First-principles data

Crystal & System & Method & Remark & Result \\
\hline
amorphous In-Zn oxide (In:Zn = 1:2) & O atom (bonded to 1 In and 3 Zn at 1.97 to 2.37 Å), defect-free, quenched sample 3 & r²SCAN & such values missed their lab check; a learned potential made the glass & ¹⁷O QCC (C_Q) 2.53 MHz; EFG asymmetry parameter η 0.18 \\
amorphous Ga-Zn-O with Ga:Zn = 2:1 & O atom (bonded to 2 Ga and 1 Zn; 3.08 Å from the defect) at an O vacancy (charge 0; the missing O was bonded to 3 Ga; nearest metals Ga at 1.5 Å, Ga at 1.9 Å, Ga at 2.2 Å, Ga at 3.1 Å and Zn at 3.4 Å) & HSE06 on r2SCAN geometries & such values missed their lab check; a learned potential made the glass; includes a lasting rearrangement of the glass & ¹⁷O QCC (C_Q) 5.53 MHz \\
amorphous In-Ga oxide (In:Ga = 1:2) & O atom (bonded to 1 In and 2 Ga at 1.83 to 2.17 Å), defect-free, quenched sample 6 & r²SCAN & such values missed their lab check; a learned potential made the glass & ¹⁷O QCC (C_Q) -5.72 MHz; EFG asymmetry parameter η 0.67 \\
amorphous In-Zn-O with In:Zn = 2:1 & O atom (bonded to 2 In and 2 Zn; 2.77 Å from the defect) at interstitial H (charge -1; as H on metal; nearest metals Zn at 1.6 Å, Zn at 1.7 Å, In at 2.9 Å, In at 3.3 Å and Zn at 3.6 Å) & HSE06 on r2SCAN geometries & such values missed their lab check; a learned potential made the glass; usually not the lowest form at this charge; includes a lasting rearrangement of the glass & ¹⁷O QCC (C_Q) -2.01 MHz \\
amorphous In-Ga-O with In:Ga = 1:5 & O atom (bonded to 1 In and 2 Ga; 1.70 Å from the defect) at interstitial H (charge +1; as a hydroxyl; nearest metals Ga at 2.4 Å, In at 2.6 Å, Ga at 2.7 Å, Ga at 2.9 Å and Ga at 3.0 Å) & LAK on r2SCAN geometries & such values missed their lab check; a learned potential made the glass & ¹⁷O QCC (C_Q) -3.39 MHz \\
amorphous Ga-Zn-O with Ga:Zn = 5:1 & O atom (bonded to 3 Ga; 4.00 Å from the defect) at interstitial H (charge -1; as a hydroxyl; nearest metals Ga at 2.3 Å, Ga at 2.4 Å, Ga at 2.6 Å, Zn at 2.7 Å and Ga at 3.1 Å) & r²SCAN & such values missed their lab check; a learned potential made the glass; metals trap two of the electrons & ¹⁷O QCC (C_Q) 5.50 MHz; EFG asymmetry parameter η 0.22 \\